- 4H-SiC in P63mc, Pt on Si's site, 4H polytype, charge 0, spin 1, on the hexagonal site of Si, about Cs symmetry: PBEsol on HSE06 geometries (remark: the ground state is unsure) net spin on all the C atoms 1.08 electrons, net spin on all the Pt atoms 0.58 electrons, net spin on all the Si atoms 0.33 electrons